Simulation summary

r2SCAN gives B2 RhZr (at 4 GPa) an average DOS within approximately ±0.2 eV of the Fermi level of 0.876 states/eV per atom and a Fermi velocity averaged over the Fermi surface of 5.915 10⁵ m/s.
PBE gives Ru3Al (space group Fm-3m) (on the lattice of Cu3Al) an average DOS within approximately ±0.2 eV of the Fermi level of 0.980 states/eV per atom and a Fermi velocity averaged over the Fermi surface of 2.115 10⁵ m/s.